Computed values

With DFT-r2SCAN, we obtain for Ti at the (11-21)[1-100] symmetric tilt grain boundary in hcp Ru (substituting for Ru 0.7 Å from the boundary plane, one solute atom per 0.84 nm²) (remark: this method missed its lab check) a solute segregation energy, referenced to a substitutional site in bulk Ru (negative values favour segregation) of -0.41 eV.